Computed values

Q: What does DFT (PBEsol) give for hexagonal europium(III) chloride?
A: The lattice parameter a is 7.368 Å, the cell parameter along the c axis is 4.111 Å, the density ρ is 4.438 g/cm^3 and the nearest-neighbor distance averaged over all atoms is 2.832 Å.
Experimentally, it has a = 7.375, c = 4.134 Å (hexagonal) and a density of 4.5 g/cm³ (hexagonal, 298 K).

Task: estimate the HSE06 hybrid DFT result for Ge3SeSn2Te4 in #44.
Answer: lattice parameter a 4.214 Å, lattice constant b 6.104 Å, cell parameter along the c axis 22.31 Å, density ρ 6.047 g/cm^3, nearest-neighbor distance averaged over all atoms 2.831 Å and smallest first-neighbour distance of tellurium 2.784 Å